Computed values

[a dielectric-dependent hybrid + spin-orbit coupling] β-Al₀.₇₅In₀.₅Ga₀.₇₅O₃/β-Al₀.₇₅In₀.₂₅GaO₃ interface on β-Al₀.₇₅In₀.₅Ga₀.₇₅O₃(−201) (remark: this method failed a lab check: barrier for holes): VBM of β-Al₀.₇₅In₀.₅Ga₀.₇₅O₃ relative to β-Al₀.₇₅In₀.₂₅GaO₃ = 0.160 eV
[DFT-r2SCAN] crystalline Ti3ZrN4 on amorphous Al2O3 (remark: a learned potential made the glass): vacuum work function of the separated metal slab = 2.520 eV, work of adhesion W_ad for rigid separation = 1.245 J m-2
[DFT-r2SCAN] Nb/Ga₂AsSb(110): interface energy per unit area = 0.35 J m-2
[dielectric-dependent PBE0] interface between a-Sc₀.₉Ca₀.₁O₁.₄₅ and GaN (remark: a learned potential made the glass): calculated E_g of the dielectric = 6.071 eV
[DFT-HSE06] substitutional Sb on the P site at the In₀.₅Al₀.₅P/In₀.₅Ga₀.₅P(001) interface, impurity sheet density 1.55×10¹⁴ cm⁻²: site energy when replacing phosphorus in the interior of In₀.₅Ga₀.₅P, with the main interface site taken as zero = 0.00 eV, site energy for P-site substitution in the third atomic plane of In₀.₅Ga₀.₅P (referenced to the main interfacial site) = 0.00 eV, energy difference ΔE for P-site substitution in the first In₀.₅Ga₀.₅P atomic layer, measured from the main interface site = 0.09 eV, site energy when replacing phosphorus in the interior of In₀.₅Al₀.₅P, with the main interface site taken as zero = 0.17 eV
[DFT-HSE06] Ga₂AsP(100) [zincblende (110)]/Si(110) (remark: not checked against measurements): VBM of Ga₂AsP relative to Si = -0.08 eV, CBM of Ga₂AsP relative to Si = 0.55 eV
[r²SCAN with HSE06 band edges] WIr/GaP(001) (remark: this method failed its lab check): Φ_Bn = 1.36 eV, Φ_Bp = 0.88 eV
[r²SCAN+rVV10 with HSE06 band edges] HfS₃(001)/LiF(100): VBM of HfS₃ relative to LiF = 2.80 eV, CBM of HfS₃ relative to LiF = -7.11 eV
[r²SCAN+rVV10 with HSE06 band edges] SnS₂(0001)/InAs(100): VBM of SnS₂ relative to InAs = -2.00 eV, CBM of SnS₂ relative to InAs = -0.01 eV
[r²SCAN+rVV10] P21/m Nb2Se3(10-1) on P63mc CdS(10-10) (remark: this method failed a lab check: work of separation): interface separation energy = 0.37 J m-2
[DFT-r2SCAN] crystalline Ti₃TaN₄ on top of a-Al₂O₃ (remark: a learned potential made the glass; this method failed its lab check): Φ_m,eff = 3.215 eV
[r²SCAN+rVV10] CaO(110)/Ni(111) interface (remark: this method failed a lab check: a work of adhesion's change between two substrates): work of interfacial separation per unit area = 1.67 J m-2, work of adhesion W_ad (at most 2γ_metal) = 1.67 J m-2, Young contact angle θ_Y = 109 °; vs measured: Ni on CaO: work of adhesion = 0.697 J/m² (liquid metal, sessile drop)
[r²SCAN+rVV10 with HSE06 band edges] WSeTe on PtTe2: CBM of WSeTe relative to PtTe₂ = 0.645 eV
[r²SCAN+rVV10] La₄Ti₃O₁₂(10-14)/BaSrTi₂O₆(110) [perovskite (100)] interface: interface separation energy = 1.69 J m-2, closest atomic contact across the interface = 1.84 angstrom, interface dipole barrier = -1.32 eV
[r²SCAN+rVV10 with dielectric-dependent hybrid r²SCAN band edges] CuInSe₂(101)/ZnGeAs₂(101), lattice match 2 (remark: this method missed its lab check): VBM of CuInSe₂ relative to ZnGeAs₂ = -0.55 eV, CBM of CuInSe₂ relative to ZnGeAs₂ = -0.75 eV
[r²SCAN with HSE06 band edges] YSi/Si(001), with segregated Mo (remark: this method failed its lab check): Φ_Bn = 0.35 eV, Φ_Bp = 0.77 eV
[r²SCAN+rVV10] Nb₄N₅(001)/cubic NbN(100) interface: interface separation energy = 3.42 J m-2, closest atomic contact across the interface = 2.17 angstrom, ΔΦ (Nb₄N₅ relative to NbN) = 0.23 eV
[DFT-r2SCAN] crystalline V₃Ir on top of a-ZrO₂, with 2 interfacial O atoms per nm² (remark: a learned potential made the glass): vacuum work function of the separated metal slab = 4.814 eV, work of adhesion W_ad for rigid separation = 3.647 J m-2
[r²SCAN+rVV10] LaCuOSe(100)/BaHCl(101) interface: interface separation energy = 0.60 J m-2, closest atomic contact across the interface = 2.53 angstrom, interface dipole barrier = -0.11 eV
[r²SCAN+rVV10] Ta(110)/Zr(0001) interface: interface separation energy = 4.17 J m-2, closest atomic contact across the interface = 2.74 angstrom, ΔΦ (Ta relative to Zr) = 0.56 eV
[r²SCAN with HSE06 band edges] MgEr/c-BN(001) (remark: this method failed its lab check; 4f levels left out): Φ_Bn = 3.60 eV, Φ_Bp = 2.18 eV
[r²SCAN with HSE06 band edges] V₂Ga₅/AlGaN₂(0001) (remark: this method failed its lab check): Φ_Bn = 2.24 eV, Φ_Bp = 1.95 eV
[DFT-HSE06] oxygen substituting for nitrogen at the Pt(311)/GaN(10-10) interface, impurity sheet density 2.02×10¹⁴ cm⁻² (remark: a lone dopant may differ; an idealized interface; the same calculation in r2SCAN failed its lab check on Si and Ge): n-type SBH = 1.37 eV, barrier height for hole injection from the contact = 1.82 eV
[r²SCAN+rVV10] SrO(110)/K(110) interface: interfacial distance = 2.15 angstrom
[r²SCAN with HSE06's opening] amorphous-SiO₂/mostly crystalline HfO₂ interface with an oxide layer of Ho and Ba in a 75:25 ratio (remark: a learned potential made the glass; 4f levels left out): calculated bandgap (slab calculation) = 4.921 eV
[r²SCAN+rVV10] PaN(111)/SiC₂N₄(111) interface (remark: this method failed a lab check: work of separation): interface separation energy = 2.03 J m-2
[r²SCAN+rVV10 with HSE06 band edges] MgAl₂O₄(111)/ScAl₃N₄(010) [wurtzite (11-20)]: VBM of MgAl₂O₄ relative to ScAl₃N₄ = -0.94 eV, CBM of MgAl₂O₄ relative to ScAl₃N₄ = 1.29 eV
[r²SCAN+rVV10] NiGe(101)/RuAl(110) interface: interface separation energy = 3.63 J m-2, closest atomic contact across the interface = 2.36 angstrom, ΔΦ (NiGe relative to RuAl) = -0.04 eV
[r²SCAN with HSE06 band edges] TaRu on Ga2AsSb(110) (remark: this method failed its lab check): Φ_Bn = 0.11 eV, Φ_Bp = 0.30 eV
[DFT-r2SCAN] Zr5Si3 on GaP(001): interface energy per unit area = 0.12 J m-2
[DFT-r2SCAN] Nb₃Rh/In₂AsP(001): interface energy per unit area = 0.16 J m-2
[DFT-r2SCAN] crystalline HfMoN₂ on top of a-HfO₂, with 7 interfacial O atoms per nm² (remark: a learned potential made the glass): vacuum work function of the separated metal slab = 5.416 eV